Formula; Space group; Method; Volume per atom [Å³/atom]
K₂AgHgAsSe; P-3m1; r2SCAN+rVV10; 27.7
ZnTa₂N₄; P6₃mc; r²SCAN; 11.7